| compound | symmetry | case | functional | remark | result | experiment |
|---|---|---|---|---|---|---|
| ordered Sr0.5Ba0.5HfO3 | P4/mmm | - | LAK | doubtful: it includes the strain energy of another functional's geometry | energy of formation -3.7 eV/atom | - |
| CdZnSe2 | R-3m | - | DFT-r2SCAN | doubtful: it includes the strain energy of another functional's geometry | energy of formation -0.6 eV/atom | - |
| Cs2NaLaF6 | Fm-3m | - | DFT-r2SCAN | - | mean electron mass 0.47 m_e | - |
| Hf2N2O | C2/m | - | SCAN | doubtful: it includes the strain energy of another functional's geometry | energy of formation -2.5 eV/atom | - |
| NdPt5 | P6/mmm | -1% axial strain in the [0001] direction | DFT-PBE | - | density of states within about 0.2 eV of the Fermi level 1.722 states/eV per atom; spin polarisation near the Fermi level 58.12 %; largest spin moment on one atom 3.038 μB; energy relative to the unstrained cell 1.713 meV/atom; uniaxial stress, positive in tension -2.754 GPa | - |
| BaNi2PAs | P4mm | +1.6% axial strain in the [110] direction | DFT-PBE | - | mean transverse strain -0.589 % | - |
| Cu2OS | R-3m | - | DFT-PBE | - | energy of formation -0.2 eV/atom | - |
| ordered ZnS0.75Se0.25 | P3m1 | - | DFT-PBEsol | without LO-TO splitting | top optical phonon 335 cm-1 | - |
| W2MoGeSi5 | Fmm2 | under biaxial strain of +1.6% in the (001) plane | DFT (LDA) | doubtful | density of states within about 0.2 eV of the Fermi level 0.092 states/eV per atom | - |
| WMoTe4 | - | sheet | DFT-PBEsol | - | electron affinity 3.7 eV | - |
| cadmium telluride | - | under biaxial strain of -1% in the (110) plane | GW (G0W0@PBE) | - | calculated smallest direct gap 1.451 eV | unstrained CdTe (zincblende, F-43m): band gap = 1.49 eV (298 K, direct) |
| WTiS2Se2 | P-6m2 | - | PBE+D3(BJ) | - | density 6.587 g/cm³; mean distance to the nearest neighbour 2.476 Å; lattice constant a 3.270 Å; lattice constant c 12.35 Å; mean distance from the Ti site to its 6 nearest neighbours 2.520 Å | - |